Simulation summary

DFT (r2SCAN) gives a defect pair of a nitrogen vacancy defect and substitutional gallium on the aluminum site (Vac_N–Ga_Al) in 2H-AlN (ground-state configuration in each charge state) (remark: not checked against measurements) a lowest principal value of the elastic dipole tensor for q = -1, EF = E_VBM (positive = expansive) of -1.7 eV, a P2 (principal elastic dipole components ordered P1 ≤ P2 ≤ P3, positive = expansive), q = -1, EF = E_VBM of 0.2 eV and a P_max(q = -1, EF = E_VBM), largest eigenvalue of the elastic dipole tensor (positive = expansion) of 9.9 eV.
rev-vdW-DF2 predicts that the (1 1 1) face of TiSi2 (Fddd) (outer planes as cut: Si/Si/Ti/Ti at depths of 0.0/0.9/1.3/2.2 Å, axes: 4.8 × 8.3 × 8.5 Å) (remark: not checked against measurements) has a workfunction of 4.65 eV. When TiSi2 (Fddd) is measured, the work function is 3.95 eV.
ωB97M-V/SMD//B3LYP-D4 with no outer waters predicts that the aqueous conversion of [Zn(C6H4N3)(H2O)5]⁺ (octahedral, singlet, ligand bound by 1 ring N) to [Zn(C6H5N3)(OH)(H2O)3]⁺ (trigonal bipyramidal, singlet, ligand bound by 1 ring N, protonated at ring N) (balanced by liquid water; ligand, in any protonation state: benzotriazole) (remark: not checked against measurements) has a Gibbs energy change under standard-state conditions at 25 °C of 13.2 kJ/mol.
DFT (r2SCAN) predicts that an O atom (bonded to 1 In and 2 Ga; 2.97 Å from the defect) (the lower in coupling of 2 such) at an O vacancy holding one H (charge +1; as H on metal; the missing O was bonded to 2 In and 1 Ga; nearest metals Ga at 1.8 Å, In at 2.2 Å, In at 3.0 Å, Ga at 3.7 Å and Ga at 3.7 Å) in amorphous form of InGaZnO4 (remark: such values missed their lab check; a learned potential made the glass) has a ¹⁷O quadrupole coupling C_Q (eQV_zz/h) of 5.03 MHz and an EFG asymmetry parameter η of 0.56.
optB88-vdW//rev-vdW-DF2 gives CH3C adsorbed on Mo(321) (slab cell with a surface area of 1.11 nm²) (remark: at best metastable in rev-vdW-DF2) an average formation energy per adsorbate with respect to CH4 and H2 gases, 12.6 adsorbates/nm² of 1.93 eV.
rev-vdW-DF2 predicts that CHCHCHCCCHO on Ir(211) (remark: this method missed its lab check) has an E_form (ref. CH4(g), H2O(g), H2(g)) of 5.67 eV.
ωB97M-V//ωB97X-D3(BJ) gives the gas-phase dissociation Si(O)Me2⁺ → Si(O)Me + CH3⁺ (remark: not checked against measurements) an E_diss at 0 K of 4.02 eV.
transition-state theory on RPBE//r2SCAN+rVV10 gives the reaction GeH4(g) → GeH3* + H* (dissociative adsorption) at the two atoms of one dimer (bare Si and bare Si) on clean Si0.75Ge0.25(001)-2×1 (2.41 nm² cell) (remark: r2SCAN+rVV10 missed its lab check on barriers; one random arrangement of the alloy) a common logarithm of the barrier-crossing frequency per free site, in s⁻¹, from the gas at 1 Torr and 400 °C of -0.3, a common logarithm of the barrier-crossing frequency per free site, in s⁻¹, from the gas at 1 Torr and 600 °C of 0.5, a common logarithm of the barrier-crossing frequency per free site, in s⁻¹, from the gas at 1 Torr and 800 °C of 1.0 and a common logarithm of the barrier-crossing frequency per free site, in s⁻¹, from the gas at 1 Torr and 1000 °C of 1.4.
scalar-relativistic MP2 predicts that the He–In pair (neutral atoms, isolated) (ΔE = E_pair − ΣE_atom, lowest electronic state identified) (remark: not checked against measurements) has a pair interaction energy at an interatomic distance of 0.07 Å of 11401.1 eV, a pair interaction energy at an interatomic distance of 0.1 Å of 6611.1 eV, a pair interaction energy at an interatomic distance of 0.125 Å of 4561.4 eV, a pair interaction energy at an interatomic distance of 0.15 Å of 3317.7 eV, a pair interaction energy at an interatomic distance of 0.2 Å of 1969.9 eV and a pair interaction energy at an interatomic distance of 0.25 Å of 1280.2 eV.
ωB97X-D3(BJ) predicts that gaseous BBr3(py)⁻ (doublet, anion of: tribromo(pyridine)boron) has a largest ∠Br–B–N of 113 deg.
rev-vdW-DF2 predicts that the transition state for diffusion of N into the Si-terminated tetragonal MoSi2(112) surface (nitrogen coverage 1.2 nm⁻², connecting the most favorable sites on the surface and at most 2.15 Å beneath it) has a maximum host-atom displacement of 0.55 Å and an E_strain(host) of 1.00 eV.
HSE06-D3(BJ)//r2SCAN+rVV10 gives the reaction C5H9O2* + H* → tBuCOOH at a full inhibitor layer of pivalic acid (bound by tBuCOOH + OH* → C5H9O2* + H2O; 2.8 per nm²) on non-crystalline SiO2 with 4.1 surface OH groups per square nanometer (in-plane cell area 1.45 nm²) (remark: r2SCAN+rVV10 missed its lab check on layers' densities and losses; an approximate top, which may be no true saddle; an unconfirmed saddle; one patch of a glass that a learned potential made; the saddle covers only part of the step; the slab has a lower form) an activation energy of 1.23 eV.
r2SCAN+rVV10 predicts that the coincidence interface of Cu(111) with Ti(0001) (coincidence lattice with 4:3 surface cells, θ = 30°, ε(Ti) = -0.6%, -0.6%) (remark: not checked against measurements; an idealized interface) has a Wcl inside Cu (interfacial Cu layer stays attached) of 3.50 J/m^2.
rev-vdW-DF2//r2SCAN+rVV10 gives the reaction AcOH → OAc* + H* (by O-H scission; AcOH = acetic acid) on clean ruthenium (0001) surface (in-plane cell area 1.01 nm²) (remark: r2SCAN+rVV10 missed its lab check on barriers) a reaction barrier from the adsorbed state of 0.41 eV and an apparent barrier (transition state vs. separated reactants) of -0.51 eV.
HSE06 on r2SCAN+rVV10 geometries gives a free-standing (010) slab of monoclinic (P21/c) Hf0.5Zr0.5O2 with 6 cation layers (hafnium and zirconium occupying alternate planes, 1 H2O added to each face of the 27 Å² cell) (remark: this method missed its lab check; sensitive to the arrangement of H; the k-mesh can miss a band edge) a depth of the bulk valence band maximum below the higher of the two surface vacuum levels of 7.82 eV and an ionisation energy I from bulk Ev at the face with lower E_vac of 7.59 eV.
optB86b-vdW gives an AbA BcB-stacked parallel heterobilayer of WS2 atop MoS2 (anion positions in capital letters, lowest plane first, strained to remove the lattice mismatch) (remark: not checked against measurements) a computed energy gap of 1.21 eV.